DFT results

crystal & symmetry & theory & result \\
\hline
Y4ZnAl3 & P4/mmm & MACE-MPA-0 (machine-learned potential) & bulk modulus B 62 GPa \\
cesium osmium oxide Cs$_{2}$OsO$_{4}$ & I$\bar{4}$2m, no. 121 & PBEsol & orientationally averaged electronic relative permittivity ε$_{r}$,∞ 2.583; isotropically averaged refractive index n(λ → ∞) 1.607 \\